Computed values

SrMgPdSi2 (I-4m2), neutral Pd-on-Si antisite, 25-atom cell by DFT (PBEsol) => density of states within about 0.4 eV of the Fermi energy 0.400 states/eV per atom
CuAu<sub>3</sub>Ba<sub>2</sub>As<sub>4</sub> (C222) by vdW-DF-cx => density of states within about 0.4 eV of the Fermi energy 0.362 states/eV per atom
Zn<sub>2</sub>Ca<sub>5</sub>Sb (Fmmm), neutral vacant zinc site (site 1 of 2), 32 atoms per supercell, pure elements as reference by HSE06 hybrid DFT (remark: doubtful: it includes the strain energy of another functional's geometry) => ΔE<sub>f</sub> 0.68 eV
In<sub>5</sub>Sr(100) slab (Cmmm), film thickness 9.4 Å by HISS => work function 3.77 eV